Relaxed structures from a DFT study of an O vacancy near the interface of amorphous Hf0.5Zr0.5O2 on amorphous SiO2

They can include metastable forms and reference structures, such as a clean host or a free molecule. Learned potentials proposed many of the starting structures, and made any amorphous part.

A reaction's end (HHf20O149Si35Zr20, charge +1), relaxed in HSE06:
225
Lattice="11 0 0 0 11 0 0 0 24.4819" pbc="T T T"
O 7.06 3.704 0.089
Hf 8.052 7.365 0.137
Si 8.015 2.392 0.203
Zr 3.333 10.766 0.257
O 0.794 8.71 0.49
O 1.21 3.29 0.563
Hf 4.352 7.599 0.907
O 7.067 1.28 0.971
O 9.329 2.821 1.094
Zr 10.638 4.661 1.161
O 6.266 8.011 1.211
O 1.64 0.252 1.323
Hf 10.834 10.321 1.292
O 9.079 8.744 1.388
O 8.718 5.888 1.533
Zr 7.314 10.11 1.474
O 4.038 0.889 1.899
O 3.478 9.28 1.911
O 9.099 0.16 2.001
Zr 2.276 2.122 2.075
O 0.651 5.922 2.328
O 4.256 3.373 2.539
O 3.463 6.699 2.488
Hf 5.721 1.958 2.749
O 0.254 1.578 2.992
O 7.432 3.024 3.026
O 0.252 9.101 2.97
O 5.924 10.816 2.965
Hf 9.305 1.92 3.1
O 9.845 4.148 3.245
Hf 7.915 5.011 3.23
Hf 1.709 7.651 3.28
O 7.584 9.094 3.284
O 1.685 3.563 3.43
Zr 9.396 8.26 3.408
Zr 3.792 10.473 3.532
Zr 4.014 5.058 3.68
O 5.994 5.497 3.681
O 2.62 1.042 3.952
O 8.263 0.596 4.392
Zr 0.4 5.03 4.358
O 8.429 6.648 4.364
O 10.999 7.157 4.496
O 2.832 8.769 4.505
O 2.225 6.012 4.641
O 5.393 1.713 4.699
Zr 6.804 10.043 4.856
Hf 1.182 2.046 4.976
O 10.046 2.351 5.224
O 4.816 10.132 5.215
O 9.276 9.104 5.345
O 3.916 3.914 5.39
O 7.635 4.414 5.48
O 6.251 8.139 5.548
O 0.372 0.185 5.609
O 4.483 6.316 5.614
Zr 6.545 6.189 5.805
O 1.284 3.911 5.853
Zr 9.319 0.393 6.076
O 10.192 5.319 6.058
Hf 4.212 8.362 6.162
Zr 9.878 7.338 6.278
Hf 4.47 2.222 6.383
O 2.451 1.631 6.638
Zr 9.069 3.655 6.583
Hf 2.777 5.208 6.604
O 7.443 10.582 6.758
O 8.376 1.845 7.129
O 8.124 6.751 7.133
O 0.461 8.263 7.216
O 2.913 9.603 7.205
Zr 1.103 10.29 7.195
O 4.834 0.553 7.588
O 3.221 7.004 7.58
O 5.893 2.799 7.774
O 10.2 10.748 7.908
O 3.417 3.719 7.966
O 1.208 5.599 7.998
O 5.857 5.813 8.033
O 5.108 8.795 7.993
Zr 6.811 0.885 8.149
O 0.181 2.969 8.213
O 8.864 4.208 8.537
Zr 2.01 2.27 8.636
Hf 1.599 7.475 8.811
O 1.945 0.271 8.852
Hf 7.741 5.98 8.999
Hf 3.926 10.335 8.963
Zr 10.9 4.643 9.293
Hf 4.844 7.32 9.313
Hf 4.936 3.851 9.439
O 9.762 6.468 9.352
O 8.377 1.094 9.653
O 3.112 8.496 9.665
O 6.054 10.561 9.704
O 0.338 8.962 9.777
O 6.86 7.527 9.888
Zr 10.047 10.702 9.888
O 3.83 5.682 10.011
O 6.823 4.476 10.153
H 6.031 1.074 10.336
O 6.007 2.071 10.395
O 1.459 3.619 10.452
O 1.087 6.298 10.51
Hf 8.066 2.902 10.566
O 8.958 9.204 10.745
O 10.967 1.01 10.926
O 9.866 3.745 10.954
Zr 10.361 7.599 11.014
Zr 6.954 9.323 11.093
O 4.995 8.368 11.273
O 3.809 10.68 11.263
O 4.041 3.709 11.399
Hf 2.586 5.136 11.587
Hf 4.067 1.741 11.702
Hf 0.254 2.665 11.965
O 8.894 6.6 12.015
Si 4.088 9.366 12.197
O 7.359 10.877 12.209
O 7.961 2.389 12.435
O 2.234 1.816 12.517
O 0.349 7.731 12.691
O 5.49 1.565 13.024
O 2.836 8.825 13.048
Si 7.068 1.198 13.095
O 0.962 4.339 13.095
O 7.188 8.185 13.062
O 3.375 6.018 13.168
Si 8.327 7.044 13.435
O 5.185 9.757 13.363
O 0.132 1.926 13.824
Si 1.623 1.371 13.998
O 1.603 10.799 14.115
Si 0.011 7.531 14.248
Si 6.094 8.711 14.2
O 7.635 5.881 14.3
O 9.55 4.157 14.381
O 9.413 7.802 14.377
Si 0.147 4.52 14.545
Si 4.246 6.108 14.517
O 5.268 7.385 14.523
Si 2.194 9.363 14.452
O 7.529 0.931 14.619
O 4.983 4.671 14.701
O 0.328 6.085 14.833
O 2.64 2.021 15.039
O 0.965 8.533 15.056
Si 8.319 4.764 15.264
O 6.983 9.441 15.328
O 3.323 9.45 15.597
O 7.132 3.797 15.817
Si 7.658 10.873 15.809
O 0.617 3.81 15.909
O 3.444 6.343 15.917
Si 5.521 3.913 16.038
O 4.849 2.456 16.284
O 9.19 10.867 16.359
Si 3.323 1.982 16.505
O 9.029 5.446 16.538
O 0.282 1.399 16.961
O 6.812 0.311 17.105
O 3.094 0.533 17.146
Si 3.354 9.955 17.135
Si 0.844 2.921 17.23
O 5.015 4.783 17.322
Si 4.206 6.195 17.348
O 2.447 2.947 17.461
Si 9.986 0.619 17.564
O 5.366 7.297 17.567
O 4.803 9.791 17.733
Si 8.92 5.689 18.12
O 2.397 9.055 18.064
Si 6.176 10.378 18.241
O 9.126 1.766 18.349
O 3.135 6.485 18.52
O 7.656 6.561 18.46
O 0.125 3.434 18.587
O 10.22 6.484 18.632
O 7.042 9.057 18.597
Si 6.465 7.548 18.722
O 10.371 10.547 18.713
O 8.686 4.293 18.884
Si 9.657 3.058 19.181
Si 2.605 7.885 19.174
O 5.98 0.253 19.564
O 1.205 7.609 19.851
Si 10.674 7.206 19.994
O 5.902 7.21 20.201
Si 9.889 10.176 20.218
O 3.616 8.399 20.348
O 9.862 8.569 20.336
O 8.415 10.742 20.544
Si 7.003 0.478 20.775
O 9.652 2.818 20.794
O 7.184 2.06 20.939
O 10.486 6.161 21.225
Si 4.708 7.573 21.221
O 10.912 10.875 21.273
Si 8.343 2.821 21.755
O 3.952 6.27 21.807
O 7.812 4.297 22.118
O 6.302 10.915 22.105
O 5.381 8.468 22.417
Si 0.459 0.333 22.712
O 1.038 1.865 22.697
O 1.067 7.512 22.697
O 5.218 4.225 22.798
Si 10.685 6.606 22.769
O 2.617 4.112 22.901
Si 3.896 5.145 22.984
O 1.757 10.286 23.041
Si 6.131 9.714 23.13
O 8.542 2.041 23.181
Si 6.708 4.623 23.263
O 9.451 7.476 23.268
Si 1.981 2.813 23.634
Si 1.622 8.687 23.616
O 6.819 6.154 23.667
O 10.8 5.381 23.838
O 10.479 0.048 23.935
O 7.514 9.344 23.896
O 3.199 8.628 23.992
O 3.091 1.82 24.289
O 3.949 5.932 24.389
O 5.288 10.277 24.416
